LiTlMoF6 in C2 | r2SCAN+U shifted to the HSE06 gap | calculated absorption edge offset above Eg: 0.07 eV | direct absorption onset at α = 10 μm⁻¹: 5.87 eV | optical absorption coefficient for vertical transitions at a wavelength of 589 nm: 0.00 per μm | ideal solar cell efficiency for a 0.5 μm thick absorber with direct absorption only: 4.1 %